Computed values

With PBEsol+SOC, we obtain for orthorhombic Mg₂MnSe₃ (100) [Imm2] (film thickness 4.2 Å) (remark: not the ground state) a magnetic moment per atom of 0.8 Bohr magnetons per atom.

With HLE16, we obtain for hexagonal RbMo₃Se₃ [P6₃/m] a theoretical energy gap of 0.0 eV.